Computed values

At the DFT-r2SCAN level, hexagonal BaCaPt4 in P6/mmm, No. 191 shows a magnetic moment of 0.0 Bohr magnetons per atom.
At the r²SCAN+U level, tetragonal Cu2BeO4 in I4_1/amd, No. 141 shows a magnetic moment of 0.0 Bohr magnetons per atom.
According to DFT-r2SCAN, BaCaSi4 in I-4m2 has a magnetic moment of 0.0 Bohr magnetons per atom.
According to DFT-HSE06, orthorhombic HgAl2SiAs4 in Pmn2_1, No. 31 has a magnetic moment of 0.0 Bohr magnetons per atom.